DFT results

1. β-Si<sub>3</sub>N<sub>4</sub>(0001) with surface densities of 6.0 nm⁻² for OH and 6.0 nm⁻² for NH, recoil ejection of H from the surface, individual trajectory of hydrogen recoiling perpendicularly outward from 0.69 Å below the slab's highest atom, initial kinetic energy 5.403 eV, 1 H–N bond to the surface, 0 K, 1.50 nm² cell: r2SCAN molecular dynamics displacement of H along the outward surface normal after 38.53 fs 3.54 Å